DFT results

[HISS] tetragonal AgMn₂GaTe₄ in I-42m: compression modulus = 44 GPa
[optB88-vdW] monoclinic Sr₂SnSiGe in Pm: average DOS within approximately ±0.4 eV of the Fermi level = 0.376 states/eV per atom, highest Γ-point phonon frequency of the simulation cell = 320.6 cm^-1